Li5V3O8 (F222, no. 22) | DFT (r2SCAN) | calculated minimum direct band gap: 0.45 eV
NdRu2BeGa2 (P4/mmm, no. 123) | DFT (PBE) | ΔHf: -0.43 eV/atom